DFT results

According to r2SCAN + spin-orbit coupling, holes in Y₂AgCuO₄ (P6̄m2, hexagonal) has a Seebeck coefficient at 600 K and a carrier concentration of 1e+18 cm⁻³ of 795 μV/K, a Seebeck coefficient at 600 K and a carrier concentration of 1e+19 cm⁻³ of 597 μV/K, a Seebeck coefficient at 600 K and a carrier concentration of 1e+20 cm⁻³ of 398 μV/K and a Seebeck coefficient at 600 K and a carrier concentration of 1e+21 cm⁻³ of 194 μV/K.